InZnPt2Sr in I-4m2, #119, neutral indium-on-strontium antisite defect (InSr), supercell of 25 atoms | r2SCAN | average outward movement of the atoms coordinating the defect site: -0.023 Å | maximum atomic displacement in the host lattice: 0.185 Å
IrAg2Zn5 in C2/m, neutral Ir vacancy, 32-atom cell, from the pure elements | r2SCAN (remark: doubtful) | formation energy: 1.16 eV
NiMnN2 in I-42d, #122 | r²SCAN+rVV10 | ΔE_f: -0.14 eV atom⁻¹
Ti2FeIn, (110) film, about 8 Å thick (on the ordered crystal's own axes) | PBEsol | length of lattice vector a: 4.080 Å | unit-cell parameter b: 7.472 Å | average nearest-neighbour interatomic distance: 2.565 Å | thickness d from the bottommost to the topmost atom: 6.664 Å
Cd3Zn2S3Te2 in Cm, (010) surface, 6.3 Å film | HISS | ionization energy: 6.44 eV
GaScMgSe4 in P222, #16 | HSE06 | computed VBM–CBM gap: 2.15 eV
CrCuSr2O3S in P4/nmm, #129 | HSE06 | computed VBM–CBM gap: 2.60 eV
(0 1 0) InScN2 surface in Pmc2_1, #26, 18.3-Å-thick slab | HSE06 | average nearest-neighbour interatomic distance: 2.087 Å | slab thickness d between the centres of the outermost atoms: 16.08 Å | minimum interatomic distance: 2.023 Å
(1 1 0) Pt5MoV4 surface in P4/mmm, #123, 7.6-Å-thick slab | HSE12 | workfunction: 4.84 eV
K3LaBr6 in R-3 | r2SCAN | computed smallest valence-to-conduction band gap at the same k-point: 4.643 eV
CdZn4S5 in Imm2, (100) surface, 7.7 Å film | TM | conduction band minimum below the vacuum level: 3.71 eV
(1 0 0) AuTaHf surface in P4/nmm, #129, 8.6-Å-thick slab | PBEsol | density of electronic states g(E) within roughly 0.2 eV on either side of the Fermi level: 0.826 states/eV per atom